Compound, Case, Theory, Remark, Result
cubic gallium(III) arsenide, "N_As–V_Ga, charge -2, spin 1/2, about C1 symmetry, nucleus: Ga with 4 As at 2.47 to 2.50 Å, 5.77 Å from the atom with the most spin", r2SCAN on HSE06 geometries, the isotropic part lacks core polarization; in a test radical the isotropic part was over 25% off the all-electron value, Fermi contact term for ⁶⁹Ga 41.1 MHz; dipolar hyperfine coupling T(⁶⁹Ga) (A∥ = A_iso + 2T) 10.6 MHz
a-InGaZnO (In:Ga:Zn = 1:1:2), "Zn atom (bonded to 4 O; 3.88 Å from the defect) at an O vacancy (charge +2; the missing O was bonded to 1 In and 2 Ga; nearest metals In at 2.2 Å, Ga at 3.0 Å, Ga at 3.0 Å, Zn at 3.1 Å and Ga at 3.4 Å)", HSE06 on r2SCAN geometries, such values missed their lab check; a learned potential made the glass, ⁶⁷Zn NQCC (C_Q) -26.2 MHz